PET-OMat-S (machine-learned potential) predicts that SnAlNb$_6$ (space group Pm-3) (remark: doubtful: the cell and its end members may not have kept one structure) has a Nb$_3$Al–Nb$_3$Sn mixing energy (Pm-3n endmembers as reference) of 4.968 meV/atom.